DFT results

bct elemental tin (space group I4/mmm, no. 139)
functional: r2SCAN+rVV10
magnetization M: 0.0 μB per atom